Task: estimate the optPBE-vdW result for TaSn$_{2}$ (P6$_{2}$22).
Answer: density of states within about 0.2 eV of the Fermi level 0.503 states/eV per atom

Q: What does optB88-vdW give for a (10$\bar{1}$1)-oriented Sc$_{2}$Hf$_{2}$Zr surface (R$\bar{3}$m) (8.2 Å film)?
A: The density of states within about 0.2 eV of the Fermi level is 1.474 states/eV per atom.

Q: What does r2SCAN+rVV10 give for a (100)-oriented Mn$_{4}$RhCo$_{3}$ surface (I4/mmm) (8.1 Å film)?
A: The density of states within about 0.2 eV of the Fermi level is 0.680 states/eV per atom, the spin polarisation near the Fermi level is 42.79 % and the largest spin moment on one atom is 3.780 μB.

Q: What does r2SCAN give for a (010)-oriented TiWB$_{2}$ surface (Pmc2$_{1}$) (4.5 Å film)?
A: The density of states within about 0.2 eV of the Fermi level is 0.451 states/eV per atom.

Task: estimate the vdW-DF-cx result for Hf2TiN (Immm).
Answer: density of states within about 0.2 eV of the Fermi level 0.621 states/eV per atom and mean Fermi velocity 3.241 10⁵ m/s

Q: What does PBEsol give for a (11$\bar{2}$0)-oriented VW$_{2}$CN$_{2}$ surface (P$\bar{6}$m2) (7.1 Å film)?
A: The density of states within about 0.2 eV of the Fermi level is 0.518 states/eV per atom.

Q: What does LDA give for a two-dimensional crystal of WSnS$_{2}$Se$_{2}$ (Cm) (3 layers)?
A: The density of states within about 0.2 eV of the Fermi level is 0.321 states/eV per atom.

Task: estimate the HSE06 result for a thin (100)-oriented layer of TiWCu (about 8 Å thick (on the ordered crystal's own axes), with Ni for the outermost Cu).
Answer: density of states within about 0.2 eV of the Fermi level 0.485 states/eV per atom

Task: estimate the optB86b-vdW result for NbPdGa (I4mm).
Answer: density of states within about 0.2 eV of the Fermi level 0.399 states/eV per atom and mean Fermi velocity 4.956 10⁵ m/s

Task: estimate the r2SCAN+rVV10 result for IrIn$_{2}$ (I4/mcm).
Answer: density of states within about 0.2 eV of the Fermi level 0.449 states/eV per atom

Q: What does HSEsol give for Y$_{3}$ScAg$_{2}$ (P4/mmm)?
A: The density of states within about 0.2 eV of the Fermi level is 0.800 states/eV per atom.

Q: What does PBEsol give for a (010)-oriented Pd$_{6}$AgZn$_{2}$ surface (Fmmm) (10.9 Å film)?
A: The density of states within about 0.2 eV of the Fermi level is 0.532 states/eV per atom.